Relaxed structures from a DFT study of interstitial Li in HfZrO4 (P21)

They can include metastable forms and reference structures, such as a clean host or a free molecule. Learned potentials proposed many of the starting structures, and made any amorphous part.

A periodic cell (Hf32LiO128Zr32, atomic moments summing to 0.8 μB), relaxed in r2SCAN:
193
Lattice="10.1016 -10.1551 -0.0009 -10.1016 -10.1551 0.0009 -10.097 0 -10.5312" pbc="T T T"
Hf -13.974 -15.229 -10.356
Hf -8.917 -15.225 -10.36
Hf -8.913 -10.153 -10.363
Hf -3.854 -10.157 -10.358
Hf -19.02 -10.114 -10.382
Hf -13.966 -10.142 -10.354
Hf -13.965 -5.075 -10.352
Hf -8.926 -5.083 -10.383
O -17.884 -11.809 -9.862
O -7.892 -17.019 -9.833
O -7.885 -11.952 -9.833
O -2.846 -11.968 -9.841
O -12.929 -11.95 -9.834
O -12.949 -6.886 -9.835
O -7.894 -6.897 -9.845
O -2.847 -6.874 -9.831
O -10.286 -13.954 -9.331
O -5.246 -13.957 -9.332
O -15.346 -8.883 -9.338
O -10.284 -8.892 -9.335
O -5.227 -8.879 -9.332
O -0.191 -8.864 -9.325
O -10.404 -3.891 -9.342
O -5.243 -3.8 -9.323
O -0.206 -11.407 -9.2
O -10.279 -16.487 -9.129
O -5.228 -16.499 -9.123
O -15.286 -11.418 -9.123
O -10.265 -11.422 -9.129
O -5.22 -11.421 -9.131
O -10.271 -6.371 -9.127
O -5.232 -6.337 -9.119
O -7.935 -4.415 -8.65
O -7.945 -19.568 -8.613
O -12.988 -14.526 -8.608
O -7.937 -14.524 -8.606
O -2.912 -14.543 -8.592
O -2.872 -9.451 -8.604
O -12.979 -9.445 -8.608
O -7.928 -9.449 -8.611
Zr -8.923 -2.603 -8.32
Zr -8.911 -17.746 -8.065
Zr -13.94 -12.68 -8.073
Zr -8.903 -12.683 -8.063
Zr -3.856 -12.695 -8.073
Zr -13.969 -7.613 -8.059
Zr -8.907 -7.611 -8.072
Zr -3.857 -7.605 -8.066
Zr -11.273 -15.214 -7.732
Zr -6.226 -15.219 -7.731
Zr -16.37 -10.181 -7.742
Zr -1.161 -10.156 -7.728
Zr -11.268 -10.149 -7.74
Zr -6.218 -10.148 -7.737
Zr -11.264 -5.063 -7.722
Zr -6.228 -5.055 -7.719
O -7.205 -17.052 -7.184
O -12.234 -11.99 -7.194
O -7.192 -11.984 -7.192
O -2.14 -11.989 -7.196
O -12.259 -6.913 -7.186
O -7.212 -6.879 -7.175
O -2.153 -6.9 -7.189
O -7.21 -1.871 -7.163
O -9.908 -13.957 -6.67
O -4.866 -13.957 -6.664
O -14.979 -8.89 -6.674
O -9.909 -8.886 -6.675
O -4.861 -8.873 -6.669
O 0.193 -8.875 -6.661
O -4.853 -3.797 -6.651
O -9.878 -3.796 -6.64
O -9.902 -16.491 -6.467
O -4.851 -16.498 -6.461
O -14.909 -11.41 -6.474
O -9.889 -11.419 -6.468
O -4.837 -11.414 -6.467
O -9.901 -6.358 -6.462
O -4.851 -6.332 -6.464
O 0.205 -11.42 -6.419
O -7.244 -14.485 -5.964
O -2.207 -14.476 -5.961
Li 1.523 -12.756 -5.955
O -12.291 -9.413 -5.971
O -7.239 -9.408 -5.971
O -2.195 -9.408 -5.968
O 2.848 -9.413 -5.965
O -2.191 -4.335 -5.965
O -7.29 -4.263 -5.936
Hf -6.22 -17.773 -5.441
Hf -11.259 -12.688 -5.435
Hf -6.211 -12.685 -5.437
Hf -1.211 -12.695 -5.429
Hf -11.274 -7.62 -5.441
Hf -6.209 -7.614 -5.439
Hf -1.17 -7.606 -5.441
Hf -6.092 -2.508 -5.418
Hf -8.919 -15.227 -5.097
Hf -3.879 -15.23 -5.094
Hf -13.961 -10.134 -5.094
Hf -8.917 -10.149 -5.101
Hf -3.873 -10.139 -5.096
Hf 1.163 -10.101 -5.079
Hf -8.931 -5.136 -5.072
Hf -3.857 -5.082 -5.09
O -2.843 -17.028 -4.565
O -7.89 -11.949 -4.573
O -2.849 -11.934 -4.559
O -7.89 -6.893 -4.559
O -2.844 -6.876 -4.564
O 2.203 -6.88 -4.568
O -2.837 -1.795 -4.567
O 2.255 -11.936 -4.549
O -5.237 -13.95 -4.062
O -0.176 -13.955 -4.072
O -10.285 -8.879 -4.069
O -5.239 -8.873 -4.066
O -0.203 -8.866 -4.056
O 4.863 -8.876 -4.066
O -5.222 -3.803 -4.055
O -0.184 -3.798 -4.072
O -5.227 -16.494 -3.86
O -0.179 -16.506 -3.851
O -10.271 -11.417 -3.871
O -5.223 -11.412 -3.867
O 4.898 -11.412 -3.861
O -5.226 -6.34 -3.861
O -0.176 -6.339 -3.868
O -0.152 -11.418 -3.845
O -2.88 -19.591 -3.347
O -7.937 -14.529 -3.346
O -2.881 -14.516 -3.346
O 2.154 -14.54 -3.325
O -7.938 -9.448 -3.345
O -2.887 -9.446 -3.34
O 2.164 -9.433 -3.335
O -2.883 -4.367 -3.347
Zr -3.863 -17.754 -2.795
Zr -8.899 -12.679 -2.8
Zr -3.86 -12.676 -2.797
Zr 1.195 -12.69 -2.774
Zr -8.905 -7.611 -2.785
Zr -3.861 -7.605 -2.79
Zr 1.187 -7.595 -2.792
Zr -3.844 -2.529 -2.784
Zr -6.228 -15.216 -2.463
Zr -1.181 -15.221 -2.46
Zr -11.271 -10.141 -2.476
Zr -6.225 -10.136 -2.472
Zr -1.176 -10.146 -2.463
Zr 3.875 -10.137 -2.465
Zr -6.227 -5.062 -2.46
Zr -1.179 -5.069 -2.473
O -2.155 -17.056 -1.919
O -7.175 -11.984 -1.947
O -2.142 -11.992 -1.927
O 2.907 -11.981 -1.926
O -7.2 -6.897 -1.922
O -2.152 -6.912 -1.923
O 2.898 -6.899 -1.919
O -2.137 -1.822 -1.93
O -4.848 -13.957 -1.402
O 0.185 -13.958 -1.401
O -9.92 -8.871 -1.404
O -4.859 -8.876 -1.401
O 0.192 -8.885 -1.402
O 5.242 -8.88 -1.406
O -4.865 -3.796 -1.4
O 0.179 -3.804 -1.418
O -4.851 -16.493 -1.194
O 0.199 -16.494 -1.194
O -9.869 -11.41 -1.226
O -4.833 -11.409 -1.205
O 0.208 -11.422 -1.193
O 5.259 -11.413 -1.204
O -4.85 -6.334 -1.198
O 0.192 -6.347 -1.21
O -2.196 -14.493 -0.694
O 2.852 -14.48 -0.698
O -7.254 -9.374 -0.727
O -2.19 -9.419 -0.698
O 2.863 -9.416 -0.703
O 7.91 -9.411 -0.705
O -2.218 -4.335 -0.724
O 2.851 -4.309 -0.716
Hf -1.174 -17.763 -0.165
Hf -6.188 -12.679 -0.185
Hf -1.163 -12.691 -0.168
Hf 3.89 -12.685 -0.169
Hf -6.215 -7.604 -0.167
Hf -1.17 -7.618 -0.165
Hf 3.885 -7.614 -0.168
Hf -1.155 -2.537 -0.189

A periodic cell (Hf16LiO64Zr16, charge +1), relaxed in r2SCAN with forces of up to 0.35 eV/Å left:
97
Lattice="-0.0046 0 10.5321 10.0993 0 5.2652 -0.0023 10.1551 5.266" pbc="T T T"
O 2.176 0.717 1.916
Zr 1.172 2.516 2.482
Zr 3.894 0.026 2.789
O 2.894 3.15 3.396
O 0.211 1.253 3.884
O 5.257 1.28 3.887
O 0.172 6.34 3.864
O 0.216 3.793 4.083
O 2.89 0.7 4.59
O 7.899 0.745 4.575
O 2.823 5.768 4.571
Hf 3.9 2.508 5.14
Hf 1.181 5.064 5.45
O 2.241 3.286 6.012
O 7.297 3.263 6.006
O 2.188 8.344 5.964
O 4.919 6.303 6.344
O 4.874 1.234 6.495
O 9.931 1.267 6.478
O 4.91 3.756 6.702
O 2.179 0.707 7.197
O 7.226 0.686 7.2
O 2.174 5.808 7.175
O 7.248 5.766 7.182
Zr 1.17 7.617 7.73
Zr 6.261 7.61 7.698
Zr 1.199 2.528 7.754
Zr 6.268 2.51 7.777
Zr 3.855 5.038 8.019
Zr 3.887 0.035 8.098
Zr 8.941 0.011 8.082
Zr 8.927 5.059 8.08
O 2.9 3.238 8.645
O 7.966 3.235 8.632
O 7.952 8.317 8.6
O 2.879 8.357 8.572
O 5.202 6.331 9.003
O 0.182 1.265 9.143
O 0.153 6.338 9.13
O 5.249 1.269 9.159
O 5.254 3.8 9.349
O 0.219 8.876 9.345
O 5.274 8.888 9.316
O 0.224 3.812 9.361
O 7.905 0.742 9.84
O 2.845 0.78 9.848
O 2.819 5.83 9.766
O 7.887 5.829 9.816
Hf 3.889 7.599 10.21
Hf 3.893 2.541 10.385
Hf 8.948 2.518 10.391
Hf 8.922 7.607 10.365
Hf 1.196 5.102 10.713
Hf 6.236 5.061 10.681
Hf 1.214 10.132 10.716
Hf 6.236 10.141 10.712
O 7.252 8.354 11.226
O 7.292 3.28 11.259
O 2.292 3.393 11.33
O 2.252 8.313 11.265
O 4.854 6.321 11.57
O 4.866 1.256 11.747
O 9.93 1.257 11.745
O 9.899 6.338 11.733
O 4.926 3.767 11.95
O 9.915 8.883 11.943
O 9.937 3.789 11.965
O 4.848 8.824 11.99
O 7.218 5.779 12.44
O 7.216 0.709 12.462
O 2.228 5.91 12.468
Li 3.706 7.407 12.753
Zr 6.274 2.526 13.019
Zr 6.327 7.59 12.995
Zr 1.076 7.653 13.02
Zr 8.909 0.011 13.34
Zr 3.803 4.904 13.293
Zr 8.928 5.069 13.325
O 7.95 3.264 13.92
O 2.802 8.397 13.921
O 7.968 8.352 13.885
O 4.953 6.46 14.108
O 5.238 3.837 14.624
O 0.165 8.891 14.608
O 5.23 8.886 14.629
O 7.811 5.886 15.043
Hf 8.964 2.526 15.639
Hf 3.856 7.581 15.63
Hf 8.932 7.623 15.624
Hf 6.291 4.991 16.003
Hf 1.192 10.131 15.973
Hf 6.221 10.138 15.97
O 7.266 8.365 16.495
O 9.908 6.346 16.999
O 9.948 3.804 17.211
O 4.862 8.858 17.212
O 9.906 8.893 17.191

A periodic cell (Hf32LiO128Zr32, charge -1), relaxed in r2SCAN:
193
Lattice="10.1016 -10.1551 -0.0009 -10.1016 -10.1551 0.0009 -10.097 0 -10.5312" pbc="T T T"
Hf -14.001 -15.211 -10.388
Hf -8.916 -15.22 -10.381
Hf -13.983 -10.151 -10.378
Hf -3.868 -10.158 -10.354
Hf -19.016 -10.143 -10.371
Hf -8.931 -10.126 -10.376
Hf -13.953 -5.063 -10.382
Hf -8.942 -5.064 -10.355
O -7.899 -11.941 -9.853
O -7.895 -17.025 -9.845
O -12.952 -11.948 -9.837
O -2.84 -11.949 -9.82
O -12.94 -6.857 -9.826
O -7.894 -6.882 -9.845
O -2.83 -6.848 -9.818
O -7.901 -1.798 -9.832
O -5.226 -13.952 -9.35
O -10.278 -13.945 -9.393
O -15.346 -8.875 -9.34
O -10.295 -8.861 -9.311
O -5.227 -8.896 -9.306
O -0.187 -8.873 -9.338
O -10.304 -3.789 -9.327
O -5.265 -3.797 -9.337
O -5.209 -16.497 -9.152
O -10.309 -11.386 -9.156
O -10.253 -16.481 -9.106
O -15.332 -11.419 -9.138
O -5.227 -11.425 -9.11
O -0.176 -11.408 -9.127
O -10.269 -6.331 -9.103
O -5.218 -6.34 -9.127
O -7.943 -19.616 -8.611
O -13.013 -14.495 -8.622
O -7.918 -14.508 -8.614
O -2.897 -14.522 -8.603
O -7.952 -9.464 -8.595
O -12.995 -9.44 -8.618
O -2.877 -9.435 -8.61
O -7.945 -4.366 -8.613
Zr -8.913 -17.796 -8.07
Zr -13.969 -12.666 -8.069
Zr -8.941 -12.601 -8.106
Zr -13.95 -7.607 -8.077
Zr -8.902 -7.596 -8.063
Zr -3.864 -7.61 -8.057
Zr -8.911 -2.514 -8.065
Zr -3.872 -12.675 -8.038
Zr -11.336 -15.214 -7.76
Zr -6.131 -15.216 -7.771
Zr -16.327 -10.155 -7.742
Zr -6.24 -10.177 -7.695
Zr -11.29 -10.12 -7.727
Zr -1.183 -10.138 -7.718
Zr -6.226 -5.054 -7.738
Zr -11.277 -5.049 -7.733
O -7.213 -17.027 -7.233
O -12.268 -11.958 -7.18
O -7.226 -12.02 -7.166
O -2.159 -11.972 -7.184
O -12.254 -6.894 -7.188
O -7.198 -6.884 -7.196
O -2.145 -6.897 -7.19
O -7.19 -1.843 -7.2
Li -8.658 -15.182 -7.118
O -9.995 -13.876 -6.816
O -4.879 -13.965 -6.682
O -14.961 -8.886 -6.684
O -4.87 -8.892 -6.669
O 0.18 -8.864 -6.664
O -9.936 -8.843 -6.668
O -9.911 -3.787 -6.673
O -4.857 -3.798 -6.674
O -4.829 -16.499 -6.505
O -14.954 -11.414 -6.467
O -9.909 -11.373 -6.478
O 0.206 -11.401 -6.464
O -9.901 -6.319 -6.46
O -4.846 -6.337 -6.473
O -9.847 -16.43 -6.45
O -4.898 -11.446 -6.418
O -7.292 -14.607 -5.991
O -2.19 -14.472 -5.972
O -12.307 -9.389 -5.965
O -7.275 -9.353 -5.987
O -2.209 -9.416 -5.967
O 2.864 -9.432 -5.995
O -7.239 -4.329 -5.97
O -2.193 -4.331 -5.964
Hf -6.193 -17.792 -5.477
Hf -11.245 -12.706 -5.46
Hf -1.162 -12.672 -5.428
Hf -11.277 -7.584 -5.435
Hf -6.217 -7.602 -5.44
Hf -1.145 -7.584 -5.444
Hf -6.213 -2.535 -5.436
Hf -6.341 -12.791 -5.338
Hf -3.856 -15.231 -5.103
Hf -13.966 -10.161 -5.092
Hf -3.882 -10.178 -5.093
Hf -8.948 -10.074 -5.107
Hf 1.189 -10.134 -5.072
Hf -8.919 -5.057 -5.1
Hf -3.862 -5.08 -5.088
O -2.853 -17.033 -4.558
Hf -8.801 -15.349 -4.646
O 2.206 -11.964 -4.582
O -2.836 -11.944 -4.561
O -7.912 -11.769 -4.582
O 2.202 -7.059 -4.614
O -7.897 -6.858 -4.573
O -2.875 -6.894 -4.59
O -2.83 -1.806 -4.578
O -5.127 -13.958 -4.12
O -0.182 -13.943 -4.077
O -5.252 -8.887 -4.079
O -0.191 -8.883 -4.061
O 4.862 -8.885 -4.077
O -10.32 -8.84 -4.054
O -5.232 -3.803 -4.071
O -0.133 -3.794 -4.013
O -5.258 -16.503 -3.901
O -0.175 -16.474 -3.865
O -10.308 -11.381 -3.881
O -0.173 -11.415 -3.867
O 4.886 -11.423 -3.86
O -0.304 -6.389 -3.898
O -5.234 -6.339 -3.864
O -5.248 -11.441 -3.822
O -7.602 -14.036 -3.56
O -2.905 -19.603 -3.338
O -2.86 -14.539 -3.348
O 2.168 -14.519 -3.347
O 2.168 -9.512 -3.33
O -7.953 -9.388 -3.34
O -2.896 -9.449 -3.338
O -2.868 -4.372 -3.344
Zr -3.889 -17.748 -2.798
Zr -3.884 -12.715 -2.798
Zr 1.193 -12.672 -2.807
Zr -8.92 -12.569 -2.811
Zr -8.916 -7.579 -2.793
Zr -3.851 -7.605 -2.812
Zr 1.205 -7.551 -2.775
Zr -3.845 -2.532 -2.805
Zr -6.375 -15.339 -2.459
Zr -1.179 -15.218 -2.47
Zr -11.298 -10.111 -2.463
Zr -6.236 -10.123 -2.477
Zr -1.171 -10.129 -2.477
Zr 3.871 -10.141 -2.46
Zr -6.222 -5.056 -2.473
Zr -1.139 -5.061 -2.44
O -2.155 -17.076 -1.927
O -2.155 -11.981 -1.937
O 2.918 -12.005 -1.937
O -7.251 -11.882 -1.87
O 3.007 -7.084 -1.908
O -7.208 -6.879 -1.925
O -2.173 -6.901 -1.91
O -2.154 -1.812 -1.92
O -4.901 -13.955 -1.403
O 0.186 -13.953 -1.431
O -9.921 -8.858 -1.404
O -4.872 -8.871 -1.412
O 0.179 -8.872 -1.367
O 5.264 -8.894 -1.386
O -4.855 -3.8 -1.41
O 0.225 -3.76 -1.397
O -4.834 -16.503 -1.2
O 0.188 -16.484 -1.189
O -9.924 -11.377 -1.198
O -4.863 -11.412 -1.197
O 0.208 -11.413 -1.213
O 5.261 -11.427 -1.189
O -4.85 -6.329 -1.206
O 0.147 -6.334 -1.144
O -2.213 -14.481 -0.709
O 2.86 -14.479 -0.701
O 2.885 -9.465 -0.663
O -7.258 -9.374 -0.698
O -2.207 -9.415 -0.703
O 7.906 -9.406 -0.688
O 2.822 -4.353 -0.729
O -2.182 -4.31 -0.699
Hf -1.179 -17.759 -0.167
Hf -6.225 -12.691 -0.197
Hf -1.181 -12.679 -0.197
Hf 3.882 -12.679 -0.179
Hf -6.223 -7.599 -0.18
Hf -1.18 -7.623 -0.159
Hf -1.166 -2.51 -0.167
Hf 3.905 -7.642 -0.141

A periodic cell (Hf16LiO64Zr16, charge -1), relaxed in r2SCAN with forces of up to 0.11 eV/Å left:
97
Lattice="-0.0046 0 10.5321 10.0993 0 5.2652 -0.0023 10.1551 5.266" pbc="T T T"
O 2.214 0.871 1.925
Zr 1.014 2.582 2.482
Zr 3.943 0.039 2.868
O 2.696 3.43 3.353
O 0.176 6.342 3.845
O 0.169 1.267 3.883
O 5.483 1.144 4.013
O 0.095 3.825 4.081
O 2.859 0.696 4.599
O 7.992 0.674 4.609
O 2.831 5.896 4.563
Hf 3.88 2.457 4.948
Hf 1.191 5.043 5.408
O 2.192 3.259 5.928
O 7.235 3.266 5.941
O 2.231 8.433 5.992
O 4.839 1.266 6.489
O 9.888 1.285 6.486
O 4.845 6.369 6.452
O 4.873 3.83 6.636
O 2.134 0.697 7.19
O 7.217 0.704 7.2
O 2.153 5.789 7.161
O 7.179 5.778 7.18
Zr 1.167 2.544 7.691
Zr 6.214 2.556 7.684
Zr 1.192 7.618 7.735
Zr 6.235 7.63 7.737
Zr 3.868 0.006 8.023
Zr 3.879 5.103 8.008
Zr 8.875 5.105 8.068
O 2.887 3.262 8.547
O 7.921 3.234 8.594
O 2.875 8.306 8.628
O 7.97 8.294 8.602
O 0.205 1.281 9.132
O 5.236 1.277 9.099
O 0.174 6.34 9.121
O 5.225 6.33 9.117
O 0.199 3.808 9.304
O 5.253 3.822 9.276
O 0.194 8.88 9.339
O 5.266 8.825 9.352
O 2.851 0.747 9.785
O 7.892 0.732 9.832
O 2.847 5.794 9.806
O 7.872 5.816 9.834
Hf 3.875 2.55 10.201
Hf 3.858 7.599 10.345
Hf 8.862 2.539 10.383
Hf 8.957 7.616 10.361
Hf 1.195 0.048 10.732
Hf 6.218 0.005 10.709
Hf 1.172 5.072 10.685
Hf 6.202 5.063 10.708
Hf 6.251 10.12 10.743
Hf 1.162 10.152 10.705
O 2.179 3.258 11.201
O 7.188 3.276 11.231
O 2.202 8.364 11.239
O 7.285 8.312 11.254
O 4.835 1.283 11.676
O 9.885 1.277 11.735
O 4.849 6.347 11.734
O 9.91 6.34 11.71
O 4.734 3.796 11.903
O 9.895 3.805 11.922
O 4.882 8.868 11.936
O 9.941 8.899 11.943
O 2.155 5.83 12.412
O 7.215 0.679 12.454
O 7.186 5.763 12.459
Li 3.493 2.441 12.619
Zr 6.128 2.494 13.031
Zr 1.179 7.637 13.001
Zr 6.246 7.614 13.001
Zr 8.916 0.006 13.346
Zr 8.898 5.06 13.333
Zr 3.839 5.163 13.344
Zr 8.91 10.149 13.339
O 7.921 3.247 13.887
O 2.907 8.32 13.863
O 7.947 8.319 13.876
O 5.23 6.373 14.407
O 5.212 3.841 14.563
O 0.227 8.896 14.615
O 5.253 8.908 14.587
O 7.887 5.818 15.097
Hf 8.901 2.532 15.586
Hf 8.924 7.607 15.631
Hf 3.88 7.671 15.637
Hf 6.194 5.074 15.946
O 7.254 8.347 16.493
O 9.895 6.355 16.995
O 9.858 3.84 17.164
O 4.893 8.898 17.196
O 9.918 8.89 17.203

A periodic cell (Hf16LiO64Zr16, net moment 1 μB), relaxed in HSE06 with forces of up to 0.12 eV/Å left:
97
Lattice="-0.0046 0 10.5321 10.0993 0 5.2652 -0.0023 10.1551 5.266" pbc="T T T"
O 2.183 0.753 1.922
Zr 1.189 2.566 2.47
Zr 3.871 0.029 2.798
O 2.855 3.332 3.367
O 0.174 1.292 3.848
O 5.232 1.302 3.851
O 0.212 6.369 3.881
O 0.174 3.813 4.064
O 2.854 0.8 4.524
O 7.912 0.754 4.553
O 2.813 5.911 4.586
Hf 3.885 2.559 5.103
Hf 6.23 0.035 5.446
Hf 1.179 0.058 5.417
Hf 1.17 5.033 5.459
O 2.19 3.275 5.986
O 7.228 3.279 5.975
O 2.235 8.382 5.98
O 4.855 1.284 6.469
O 9.899 1.287 6.481
O 4.868 6.362 6.491
O 4.862 3.824 6.693
O 7.231 0.744 7.195
O 2.163 0.764 7.192
O 2.162 5.793 7.206
O 7.202 5.793 7.213
Zr 6.219 2.55 7.748
Zr 1.176 2.561 7.749
Zr 6.257 7.624 7.735
Zr 1.197 7.631 7.758
Zr 8.929 0.014 8.055
Zr 3.858 5.101 8.081
Zr 8.932 5.104 8.085
O 2.861 3.292 8.623
O 7.908 3.276 8.619
O 7.944 8.347 8.601
O 2.907 8.36 8.584
O 0.179 1.29 9.13
O 5.211 1.279 9.114
O 0.162 6.366 9.109
O 5.237 6.369 9.128
O 0.165 3.824 9.319
O 5.224 3.824 9.336
O 0.222 8.905 9.31
O 5.259 8.92 9.321
O 2.851 0.749 9.821
O 7.914 0.75 9.819
O 7.894 5.843 9.83
O 2.847 5.868 9.815
Hf 3.862 2.545 10.361
Hf 8.904 2.548 10.363
Hf 3.908 7.649 10.35
Hf 8.885 7.626 10.372
Hf 6.245 0.026 10.708
Hf 1.158 0.061 10.716
Hf 1.161 5.087 10.684
Hf 6.209 5.093 10.706
O 2.174 3.265 11.231
O 7.229 3.293 11.245
O 7.247 8.391 11.249
O 2.313 8.525 11.208
O 4.869 1.291 11.742
O 9.907 1.301 11.749
O 9.928 6.37 11.729
O 4.854 6.373 11.754
O 4.857 3.836 11.963
O 9.908 3.825 11.954
O 4.91 8.909 11.958
O 9.95 8.902 11.959
O 2.17 5.76 12.411
O 7.222 5.825 12.443
O 7.235 0.738 12.457
Zr 1.168 7.558 12.736
Zr 6.227 2.567 13.006
Zr 6.247 7.641 13.001
Zr 8.93 0.01 13.335
Zr 8.903 5.101 13.332
Zr 3.82 10.134 13.324
Zr 3.86 5.117 13.352
O 7.912 3.282 13.881
O 2.871 8.315 13.901
O 7.945 8.35 13.871
O 5.228 6.378 14.403
O 5.223 3.843 14.596
O 0.182 8.906 14.637
O 5.273 8.917 14.582
O 7.884 5.826 15.072
Li 1.507 7.571 15.1
Hf 8.909 2.558 15.635
Hf 8.937 7.629 15.618
Hf 3.995 7.659 15.649
Hf 6.24 5.082 15.989
O 7.23 8.35 16.497
O 9.779 6.263 17.002
O 9.881 8.923 17.139
O 9.915 3.801 17.224
O 4.89 8.913 17.212

A periodic cell (Hf16LiO64Zr16, net moment 1 μB), relaxed in HSE06 with forces of up to 0.19 eV/Å left:
97
Lattice="-0.0046 0 10.5321 10.0993 0 5.2652 -0.0023 10.1551 5.266" pbc="T T T"
O 2.193 0.792 1.898
Zr 1.185 2.573 2.448
Zr 3.856 0.025 2.793
O 2.868 3.22 3.396
O 0.187 1.291 3.834
O 5.223 1.254 3.839
O 0.134 6.365 3.842
O 0.186 3.828 4.046
O 2.87 0.713 4.571
O 7.917 0.735 4.556
O 2.735 5.976 4.596
Hf 3.878 2.537 5.117
Hf 6.237 0.012 5.43
Hf 1.136 5.101 5.447
O 2.196 3.323 5.987
O 7.258 3.281 5.995
O 2.193 8.412 6.012
O 4.877 1.276 6.476
O 9.918 1.297 6.467
O 4.816 6.357 6.49
O 4.877 3.817 6.691
O 2.181 0.747 7.175
O 7.231 0.738 7.186
O 2.131 5.812 7.218
O 7.193 5.801 7.198
Zr 1.183 2.557 7.72
Zr 6.239 2.554 7.732
Zr 1.171 7.639 7.739
Zr 6.215 7.622 7.742
Zr 3.865 0.014 8.05
Zr 3.841 5.082 8.044
Zr 8.914 0.019 8.062
Zr 8.898 5.096 8.064
O 2.878 3.244 8.595
O 7.917 3.281 8.623
O 2.864 8.363 8.611
O 7.912 8.351 8.604
O 0.181 1.278 9.106
O 5.231 1.279 9.11
O 0.147 6.367 9.122
O 5.19 6.357 9.103
O 0.172 3.817 9.311
O 5.212 3.823 9.335
O 0.171 8.901 9.323
O 5.241 8.896 9.318
O 2.854 0.73 9.812
O 7.914 0.746 9.82
O 2.806 5.838 9.818
O 7.892 5.845 9.815
Hf 3.871 2.489 10.344
Hf 8.935 2.545 10.358
Hf 8.915 7.645 10.352
Hf 3.878 7.666 10.351
Hf 1.159 0.014 10.698
Hf 6.24 -0.001 10.7
Hf 1.045 5.116 10.683
Hf 6.253 5.077 10.694
Hf 1.174 10.154 10.703
O 7.25 3.295 11.234
O 2.234 3.374 11.217
Li 3.527 5.017 11.234
O 2.187 8.36 11.243
O 7.233 8.367 11.244
O 4.872 1.265 11.729
O 9.917 1.278 11.729
O 4.856 6.358 11.695
O 9.882 6.373 11.743
O 4.836 3.821 11.924
O 9.904 3.823 11.938
O 4.86 8.898 11.934
O 9.914 8.911 11.948
O 7.232 0.729 12.446
O 2.159 5.776 12.431
O 7.197 5.8 12.463
Zr 6.209 2.556 12.982
Zr 1.218 7.587 13.004
Zr 6.207 7.618 12.993
Zr 8.922 0.004 13.317
Zr 8.884 5.08 13.332
Zr 3.871 5.011 13.592
O 7.935 3.249 13.852
O 7.901 8.345 13.87
O 2.875 8.373 13.875
O 5.26 6.377 14.458
O 5.348 3.72 14.605
O 0.184 8.896 14.598
O 5.229 8.91 14.58
O 7.907 5.802 15.101
Hf 8.896 2.536 15.608
Hf 8.893 7.638 15.62
Hf 3.86 7.668 15.65
Hf 6.2 5.084 15.98
O 7.225 8.356 16.509
O 9.855 6.37 17.014
O 9.91 3.832 17.193
O 4.867 8.901 17.219
O 9.928 8.888 17.218

A periodic cell (Hf16LiO64Zr16, net moment 1 μB), relaxed in DD-RSH-CAM with forces of up to 0.13 eV/Å left:
97
Lattice="-0.0046 0 10.5321 10.0993 0 5.2652 -0.0023 10.1551 5.266" pbc="T T T"
O 2.203 0.772 1.906
Zr 1.194 2.557 2.478
Zr 3.871 0.018 2.793
O 2.834 3.357 3.384
O 0.159 1.284 3.829
O 5.215 1.295 3.829
O 0.191 6.363 3.859
O 0.155 3.809 4.09
O 2.833 0.821 4.505
O 7.892 0.775 4.538
O 2.788 5.937 4.566
Hf 3.878 2.547 5.106
Hf 1.185 0.047 5.413
Hf 6.236 0.019 5.445
Hf 1.174 5.026 5.457
O 2.211 3.298 6.004
O 7.25 3.3 5.993
O 2.231 8.386 5.978
O 4.877 1.28 6.444
O 9.919 1.279 6.465
O 4.887 6.353 6.467
O 4.882 3.814 6.717
O 2.187 0.791 7.175
O 7.252 0.766 7.178
O 2.185 5.819 7.192
O 7.224 5.817 7.198
Zr 6.257 7.61 7.737
Zr 6.226 2.536 7.755
Zr 1.181 2.551 7.751
Zr 1.199 7.619 7.761
Zr 8.922 0.004 8.057
Zr 3.855 5.088 8.074
Zr 8.93 5.09 8.078
O 2.839 3.317 8.641
O 7.888 3.299 8.634
O 2.884 8.384 8.594
O 7.919 8.369 8.617
O 0.163 1.281 9.109
O 5.192 1.27 9.087
O 0.148 6.356 9.096
O 5.22 6.358 9.104
O 0.145 3.816 9.344
O 0.205 8.897 9.332
O 5.239 8.913 9.34
O 5.205 3.818 9.359
O 2.829 0.767 9.803
O 7.894 0.771 9.808
O 2.828 5.884 9.796
O 7.876 5.859 9.809
Hf 3.903 7.634 10.348
Hf 3.86 2.526 10.361
Hf 8.899 2.538 10.365
Hf 8.88 7.611 10.375
Hf 1.162 0.048 10.715
Hf 6.248 0.013 10.706
Hf 1.171 5.064 10.684
Hf 6.217 5.078 10.703
O 2.194 3.275 11.245
O 2.339 8.549 11.222
O 7.25 3.313 11.265
O 7.266 8.407 11.268
O 4.887 1.282 11.722
O 9.926 1.296 11.73
O 4.877 6.366 11.73
O 9.948 6.369 11.711
O 4.877 3.829 11.988
O 9.928 3.822 11.979
O 4.926 8.901 11.98
O 9.963 8.899 11.991
O 7.259 0.758 12.444
O 2.201 5.769 12.385
O 7.248 5.852 12.427
Zr 1.183 7.539 12.73
Zr 6.233 2.551 13.006
Zr 6.249 7.631 13.008
Zr 3.86 5.1 13.348
Zr 8.898 5.087 13.332
Zr 3.815 10.117 13.321
O 7.889 3.306 13.899
O 2.856 8.345 13.914
O 7.923 8.375 13.889
O 5.207 6.371 14.381
O 5.207 3.836 14.619
O 5.258 8.908 14.604
O 0.152 8.905 14.672
O 7.865 5.848 15.057
Li 1.499 7.577 15.083
Hf 8.904 2.542 15.641
Hf 3.982 7.647 15.649
Hf 8.928 7.621 15.62
Hf 6.246 5.068 15.989
O 7.246 8.368 16.515
O 9.795 6.248 16.983
O 9.935 3.789 17.25
O 4.898 8.9 17.228
O 9.896 8.912 17.158
Zr 8.923 10.151 18.601
